First-principles data

MgCdZnTe3(010) surface [Imm2], 6.7 Å thick layer by HISS (remark: doubtful: it includes the strain energy of another functional's geometry) → surface energy 0.34 J/m2
In2Sn7(0001) surface [P-31m], 8.6 Å thick layer by r2SCAN meta-GGA → surface energy 0.28 J/m2
δ-Al3Ni2 [P-3m1], (11-20) surface, 4.0 Å film by EAM (force field) → surface energy 1.59 J/m2
Zr2Ni2Sb [P4/mbm], (101) surface, 9.6 Å film by AM05 (remark: doubtful: it includes the strain energy of another functional's geometry) → surface energy 1.96 J/m2
TiCoAl(10-10) surface [P63/mmc], 10.8 Å thick layer by vdW-DF2 (remark: doubtful: it includes the strain energy of another functional's geometry) → surface energy 2.13 J/m2
Sr2Au [Pnnm], (001) surface, 6.7 Å film by optB88-vdW (remark: doubtful: it includes the strain energy of another functional's geometry) → surface energy 0.59 J/m2
La5Zn4Al(101) surface [P4/mmm], 10.9 Å thick layer by r2SCAN meta-GGA → surface energy 1.08 J/m2
ScFeSi(100) surface [P4/nmm], 11.7 Å thick layer by DFT (PBEsol) → surface energy 2.23 J/m2
Pd5Ag(010) surface [Cmmm], 11.7 Å thick layer by PET-OMat-S (machine-learned potential) → surface energy 1.49 J/m2
SrS3(010) surface [Aea2], 8.1 Å thick layer by r2SCAN meta-GGA → surface energy 0.31 J/m2
Ca3Ir2B(110) surface [C2/c], 12.2 Å thick layer by HSE06 hybrid DFT (remark: doubtful: it includes the strain energy of another functional's geometry) → surface energy 0.90 J/m2
HfZrGa2(110) surface [I41md], 4.1 Å thick layer by HSE06 hybrid DFT (remark: doubtful: it includes the strain energy of another functional's geometry) → surface energy 1.82 J/m2